Computed values

Task: estimate the PBEsol+D3(BJ) result for ordered Sr0.2Ca0.8O (space group #12).
Answer: hole mass (harmonic mean over directions) 0.820 m_e